DFT results

Q: What does SevenNet-0 (machine-learned potential) give for Zr<sub>2</sub>Ti<sub>2</sub>CrN<sub>5</sub> (space group Immm, #71) (remark: without LO-TO splitting)?
A: The highest optical phonon frequency at Γ is 546 1/cm.

Task: estimate the LDA result for ScVGe<sub>4</sub> (space group F222, #22).
Answer: density of electronic states g(E) within roughly 0.2 eV on either side of the Fermi level 0.449 states/eV per atom